Simulation summary

Hf3SnSe2S6, sheet; PET-OMat-S (machine-learned potential) (remark: doubtful: the cell and its end members may not have kept one structure); energy of mixing from Sn2SeS3 and Hf2SeS3 as such sheets: 34.12 meV/atom